DFT results

| Formula | Space group | Case | Functional | Computed Eg [eV] | experiment |
|---|---|---|---|---|---|
| PbGe2F6 | C2/m | - | DFT-HSE06 | 4.32 | - |
| Au3Li | Fmmm | - | mBEEF | 0.00 | - |
| Ag4S3O3 | P1 | - | DFT-HSE06 | 1.02 | - |
| Fr2TlInI3Br | Pm | - | DFT-HSE06 | 2.94 | - |
| InGa4P2Bi3 | R3m | - | DFT-HSE06 | 0.00 | - |
| Co3IrSb4TeSe3 | R3 | - | revPBE0 | 2.04 | - |
| HfZrSnS6 | R3 | pressurized to 1 GPa | HSE06+D3(BJ) | 1.03 | - |
| ZnS (zinc(II) sulfide) | P3m1 | (10-10) biaxial strain, ε∥ = +2%, ε⊥ = 0 | DD-r²SCANH | 3.65 | unstrained ZnS (phase not stated): band gap = 3.7 eV (298 K) |